First-principles data

Within HISS, Li incorporated on the Mo sublattice (LiMo) in A15 AlMo$_{3}$ (site fraction 1/24) is found to have a density of states within about 0.4 eV of the Fermi level of 0.369 states/eV per atom.

Within PBEsol, CuAsSe2 [Pna21] is found to have a volume of 22.0 Å³/atom.

Bi incorporated on the As sublattice (BiAs) in ZrYAs [P4/nmm, tetragonal] (site fraction 1/8) was studied in r2SCAN, where its density of states within about 0.4 eV of the Fermi level equals 0.724 states/eV per atom.

CsAu2P [Cmcm] was studied in r2SCAN, where its volume equals 31.6 Å³/atom.